DFT results

We ran r2SCAN on Ag substituting for Ru at the Σ3 (111)[1-10] symmetric tilt grain boundary in CsCl-type RuAl (substituting for Ru 1.2 Å from the boundary plane, one solute atom per 0.62 nm²) (remark: not checked against measurements) and found that its solute segregation energy, referenced to a substitutional site in bulk RuAl (negative values favour segregation) is 0.75 eV.
We ran r2SCAN on the RuAl(110)/O-terminated α-quartz SiO₂(0001) coincidence interface with Ta substituted on Ru sites (solute at the most open of the Ru sites, 1.26 nm² of interface per solute, matching 10:6 surface unit cells, rotated 0°, SiO₂ at 1.1% and -1% strain) (remark: not checked against measurements; an idealized interface, with no sites tried inside the SiO2; the partner has distorted; may not be fully relaxed; the host has moments that may be an artifact; the interface was relaxed in a higher electronic state) and found that its solute segregation energy, referenced to a substitutional site in bulk RuAl (negative values favour segregation) is -1.06 eV.